DFT results

With PBEsol, we obtain for ordered Sn₀.₁₂₅Si₀.₈₇₅C (space group P3m1) (-2.4% biaxial strain in the (0001) plane) an electron effective mass m* of 0.38 m_0.

Calculations on GeSi7C8 (space group R3m) (-0.8% biaxial strain in the (0001) plane) with GFN1-xTB (tight binding) yield an electron effective mass m* of 0.57 m_0.

Calculations on ZnSnO3 (space group C2/m) (at 6 GPa) with PBE (remark: doubtful: the differences between the cells may be largely numerical noise or rounding) yield an electron effective mass m* of 0.18 m_0.

Calculations on MoO₈TaV (space group Cm) with r²SCAN yield an electron effective mass m* of 1.23 m_0.

With PBE, we obtain for ordered Ge₀.₅Sn₀.₅Se₀.₅Te₀.₅ (space group R3m) (remark: doubtful) an electron effective mass m* of 0.33 m_0.

With PBE, we obtain for InNbO₄ (space group Cmmm) an electron effective mass m* of 0.68 m_0.

Calculations on NaAuC2N2 (space group R-3) (at 5 GPa) with PBEsol yield an electron effective mass m* of 0.04 m_0.

Calculations on 2H-Se₂W (space group P6₃/mmc) (+3% shear strain between [1-100] and [0001]) with PBE (remark: doubtful) yield an electron effective mass m* of 0.44 m_0.

With LAK, we obtain for Br₆K₂Sn (space group P4/mnc) an electron effective mass m* of 0.49 m_0.

With PW91, we obtain for O₆Si₂Sn (space group C222) (-1.5% biaxial strain in the (100) plane) an electron effective mass m* of 0.73 m_0.

With LDA, we obtain for GeS₂-II an electron effective mass m* of 0.65 m_0.

Calculations on InGaAlAs3 (space group Pmm2) (+1.5% uniaxial strain along [001]) with PBEsol yield an electron effective mass m* of 0.03 m_0.

With PBE, we obtain for NaSc2NbO6 (space group P4mm) an electron effective mass m* of 0.43 m_0.

Calculations on GaAlO3 (space group R3m) (-1% biaxial strain in the (0001) plane) with TPSS yield an electron effective mass m* of 0.32 m_0.

Calculations on B₅P₃Sb₂ (space group R3m) with LDA yield an electron effective mass m* of 0.31 m_0.

Calculations on F₂Ge (space group Pnma) (+0.75% biaxial strain in the (001) plane) with PBE+D3(BJ) yield an electron effective mass m* of 1.04 m_0.

With GLLB-SC, we obtain for ordered W₀.₂₅Mo₀.₇₅S₀.₇₅Se₁.₂₅ (space group P3m1) an electron effective mass m* of 0.66 m_0.

With WC, we obtain for ordered AlP₀.₅As₀.₅ (space group R3m) an electron effective mass m* of 0.32 m_0.

Calculations on NaScTe₂ (space group I4/mcm) (at 1 GPa) with PBE+D3(BJ) yield an electron effective mass m* of 0.60 m_0.

With LDA, we obtain for GeSi₁₁ (space group Pmm2) (+2% uniaxial strain along [010]) (remark: doubtful: the gap is so narrow that the bands may be inverted) an electron effective mass m* of 0.27 m_0.

With revTPSS, we obtain for GeBr4 (space group P21/c) an electron effective mass m* of 0.97 m_0.

Calculations on CuLi₂NaSe₄Ti (space group P4̄2m) (-3% biaxial strain in the (001) plane) with PBE (remark: doubtful) yield an electron effective mass m* of 1.27 m_0.

Calculations on LaScAl2O6 (space group P-3m1) with revTPSS yield an electron effective mass m* of 0.39 m_0.

Calculations on ordered In₀.₂₅Ga₀.₇₅Te₀.₂₅Se₀.₇₅ (space group P3m1) with PBE+D3 (remark: doubtful: the gap is so narrow that the bands may be inverted) yield an electron effective mass m* of 0.06 m_0.